First-principles data

* diamond cubic Si (Fd-3m), Ge on Si's site next to interstitial C, charge -1, spin 1/2, about Cs symmetry, nucleus: C with 3 Si at 1.76 to 1.80 Å, part of the defect, 1.76 Å from the atom with the most spin: r2SCAN on HSE06 geometries net unpaired spin inside the atomic Voronoi polyhedron 0.017 electrons